{"compound": "YCuCoP2", "space_group": "No. 119", "system": "(100)-oriented surface, 5.8 Å film", "method": "GGA-PBE", "surface energy [J/m²]": 1.44}
{"compound": "Ga2SbBi", "space_group": "No. 160", "system": "(11-20)-oriented surface, 9.0 Å film", "method": "PET-OMAD-S (machine-learned potential)", "surface energy [J/m²]": 0.42}
{"compound": "Li2AuNiO4", "space_group": "No. 119", "system": "(100)-oriented surface, 4.3 Å film", "method": "PW91", "surface energy [J/m²]": 0.53}
{"compound": "TaNiAl2", "space_group": "No. 119", "system": "(100)-oriented surface, 7.6 Å film", "method": "EAM (force field)", "surface energy [J/m²]": 1.31}
{"compound": "Ti2NbAl3", "space_group": "P-3m1", "system": "(10-10) surface, 3.9 Å film", "method": "GGA-PBEsol", "surface energy [J/m²]": 2.07}
{"compound": "ZnSnO3", "space_group": "No. 12", "system": "(001)-oriented surface, 18.0 Å film", "method": "MACE-MPA-0+D3(BJ) (machine-learned potential)", "surface energy [J/m²]": 0.88}
{"compound": "NbMo", "space_group": "No. 65", "system": "(100)-oriented surface, 6.5 Å film", "method": "GGA-PBEsol", "remark": "doubtful: it includes the strain energy of another functional's geometry", "surface energy [J/m²]": 3.45}
{"compound": "Pt5NiGe3Si", "space_group": "No. 38", "system": "(010)-oriented surface, 5.2 Å film", "method": "GGA-PBEsol", "surface energy [J/m²]": 1.42}